Simulation summary

compound	case	method	remark	stable charge with the Fermi level at the VBM of amorphous In2O3 [e]	stable charge with the Fermi level at the CBM of amorphous In2O3 [e]
Al replacing In, plus added F, near the interface of an amorphous HfO2 layer on amorphous In2O3	depth in a-In2O3 = 3.0 Å, relative to interface 1	TASK	one site in one model; shallow levels aren't counted; includes a wider rearrangement of the stack	1	-1